Simulation summary

crystal, space group, system, functional, remark, E_f [eV]
cubic Li3Tl, Fm-3m, "neutral O_i center, 32-atom cell, Li-rich", vdW-DF, doubtful: it includes the strain energy of another functional's geometry, -3.8
hexagonal La2AsSb, P63/mmc, "neutral V_Sb center, 32-atom cell, from the pure elements", r²SCAN, -, 3.2